First-principles data

Q: What does PBE-D3 give for HF/TFA (120 °C, 10000 Pa) (remark: the pressure is the additive's, beside 1,000 Pa of HF)?
A: The additive-assisted transition-state energy on nitride is -0.64 eV, the nitride etch rate via the additive pathway normalized to the total nitride etch rate is 1, the ETS (additive-assisted, on oxide) is 0.03 eV and the log10 of the selectivity toward nitride is 8.20.